## La2Cu2O5 (space group P4_2/m)
r2SCAN+U results
mass density: 6.57 g cm⁻³
formation energy with respect to competing phases: 24 meV atom⁻¹

## Fe2Pt2O7 (space group P-1)
r2SCAN+U results
mass density: 8.53 g cm⁻³
formation energy with respect to competing phases: 79 meV atom⁻¹

## ScOI (space group C2/m), temperature: 300
r2SCAN+rVV10 results
c-axis lattice thermal conductivity at room temperature from the Boltzmann transport equation with r2SCAN: 4.21 W/mK

## TiW3 (space group Fm-3m)
r2SCAN, from the optical spectrum results
free-carrier plasma frequency ω_p: 7.42 eV